Calculated properties

compound & system & method & remark & 0 K bond dissociation energy [eV] \\
\hline
gas-phase dissociation SiCl2(OEt) → SiCl2 + OEt & - & B2GP-PLYP-D3(BJ)//ωB97X-D3(BJ) & not checked against measurements; a structure keeps a stray imaginary mode & 3.11 \\
gas-phase dissociation Ru(CO)3(PMe3) → Ru(CO)3 + PMe3 & - & PBE0-D3(BJ)//ωB97X-D3(BJ) & not checked against measurements & 2.23 \\
gas-phase dissociation CuCp(NH3) → Cu(NH3) + Cp & - & B2GP-PLYP-D3(BJ)//ωB97X-D3(BJ) & not checked against measurements & 3.36 \\
the gas-phase dissociation ReOBr → ReBr + O & - & B2GP-PLYP-D3(BJ)//ωB97X-D3(BJ) & not checked against measurements; includes a large, rough spin-orbit shift; a ground state's spin is unsure & 7.06 \\
vapor-phase elimination of atomic I from GeBr$_{3}$I to give GeBr$_{3}$ & - & B2GP-PLYP-D3(BJ)//ωB97X-D3(BJ) & not checked against measurements & 2.45 \\
gas-phase dissociation RhMeF2 → RhMeF + F & - & CCSD(T)//ωB97X-D3(BJ) & not checked against measurements & 4.13 \\
gas-phase fragmentation of Mg(OAc) into atomic magnesium and OAc & - & ωB97M-V//ωB97X-D3(BJ) & not checked against measurements & 3.46 \\
gas-phase dissociation SiMe2(NC4H8) → SiMe2 + NC4H8 & ligand: pyrrolidino & B2GP-PLYP-D3(BJ)//ωB97X-D3(BJ) & not checked against measurements & 2.96 \\
the gas-phase dissociation InMe2(NC4H8) → InMe(NC4H8) + CH3 & ligand: pyrrolidino & r2SCAN-D4//ωB97X-D3(BJ) & not checked against measurements & 2.44 \\
the gas-phase dissociation ZnH(CF3) → ZnH + CF3 & - & CCSD(T)//ωB97X-D3(BJ) & not checked against measurements & 3.32 \\
gas-phase dissociation TeMe(SiH3) → Te(SiH3) + CH3 & - & PBE0-D3(BJ)//ωB97X-D3(BJ) & not checked against measurements & 2.19 \\
gas-phase dissociation TaMe2 → TaMe + CH3 & - & CCSD(T)//ωB97X-D3(BJ) & not checked against measurements; spin-contaminated & 2.96 \\
gas-phase dissociation ZrCl3(NHtBu) → ZrCl3 + NHtBu & - & r2SCAN-D4//ωB97X-D3(BJ) & not checked against measurements & 4.00 \\
reaction BH(OH)(g) → BH(g) + OH(g) & - & CCSD(T)//ωB97X-D3(BJ) & not checked against measurements & 5.44 \\
gas-phase dissociation SiH2(NCMe) → SiH(NCMe) + H & NCMe: acetonitrile & B2GP-PLYP-D3(BJ)//ωB97X-D3(BJ) & not checked against measurements & 3.07 \\
the gas-phase dissociation La(SMe)3 → La(SMe)2 + SMe & - & r2SCAN-D4//ωB97X-D3(BJ) & not checked against measurements & 3.73 \\
gas-phase dissociation InMe(NHMe) → In(NHMe) + CH3 & - & B2GP-PLYP-D3(BJ)//ωB97X-D3(BJ) & not checked against measurements & 0.72 \\
gas-phase dissociation Ta(NtBu)Br → TaBr + NtBu & - & PBE0-D3(BJ)//ωB97X-D3(BJ) & not checked against measurements; includes a large, rough spin-orbit shift; a ground state's spin is unsure & 6.03 \\
vapor-phase elimination of atomic F from WSF$_{3}$ to give WSF$_{2}$ & - & r2SCAN-D4//ωB97X-D3(BJ) & not checked against measurements & 5.14 \\
vapor-phase elimination of atomic H from Si$_{2}$HCl$_{5}$ to give Si(SiCl$_{3}$)Cl$_{2}$ & parent molecule: pentachlorodisilane & CCSD(T)//ωB97X-D3(BJ) & not checked against measurements & 3.77 \\
gas-phase dissociation C6H5Cl → Ph + Cl & parent molecule: chlorobenzene & CCSD(T)//ωB97X-D3(BJ) & not checked against measurements & 4.12 \\
reaction HfCl$_{2}$(OH)$_{2}$(g) → HfCl$_{2}$(OH)(g) + OH(g) & - & PBE0-D3(BJ)//ωB97X-D3(BJ) & not checked against measurements & 5.58 \\
gas-phase dissociation BCl2(NEtMe) → BCl(NEtMe) + Cl & - & CCSD(T)//ωB97X-D3(BJ) & not checked against measurements & 5.13 \\
gas-phase dissociation GeCl3(OtBu) → GeCl3 + OtBu & - & PBE0-D3(BJ)//ωB97X-D3(BJ) & not checked against measurements & 3.49 \\
the gas-phase dissociation HfCl(NH2)3 → HfCl(NH2)2 + NH2 & - & r2SCAN-D4//ωB97X-D3(BJ) & not checked against measurements & 4.42 \\
the gas-phase dissociation Ge(OH)4 → Ge(OH)3 + OH & - & ωB97M-V//ωB97X-D3(BJ) & not checked against measurements & 4.42 \\
vapor-phase elimination of atomic H from SiH$_{2}$(OH$_{2}$) to give SiH(OH$_{2}$) & - & r2SCAN-D4//ωB97X-D3(BJ) & not checked against measurements & 3.15 \\
the gas-phase dissociation Zn(allyl)Me → Zn(allyl) + CH3 & - & CCSD(T)//ωB97X-D3(BJ) & not checked against measurements & 3.12 \\
gas-phase dissociation Ti(MeCp)Cl3 → TiCl3 + MeCp & - & PBE0-D3(BJ)//ωB97X-D3(BJ) & not checked against measurements & 3.10 \\
gas-phase dissociation SiBr(NMe2)3 → SiBr(NMe2)2 + NMe2 & - & r2SCAN-D4//ωB97X-D3(BJ) & not checked against measurements & 3.75 \\
vapor-phase elimination of atomic H from SbHCl to give SbCl & - & B2GP-PLYP-D3(BJ)//ωB97X-D3(BJ) & not checked against measurements & 2.43 \\
vapor-phase elimination of atomic I from SnBrI to give SnBr & - & r2SCAN-D4//ωB97X-D3(BJ) & not checked against measurements & 2.73 \\